Formula & Symmetry & Case & Method & Remark & Result \\
\hline
ordered Ta0.5Nb2.5Mo3Al2 & C2, #5 & +1.2% biaxial strain in the (001) plane & GGA-PBE & doubtful & DOS within ~0.4 eV of EF 0.868 states/eV per atom \\
MoSn3S8 & R-3m, #166 & -3.6% biaxial strain in the (11-20) plane & GGA-PBEsol & doubtful: differences from other cells or methods may come from unequal k-meshes, smearings or other settings & DOS within ~0.4 eV of EF 0.460 states/eV per atom; spin polarization P close to the Fermi level 10.53 %; maximum local spin moment 0.394 μ_B \\
Ti5Sn3 & P6_3/mcm, #193 & - & PW91 & - & DOS within ~0.4 eV of EF 0.969 states/eV per atom \\
NbW2IrO8 & Cmmm & - & GGA-PBE & doubtful & DOS within ~0.4 eV of EF 0.483 states/eV per atom \\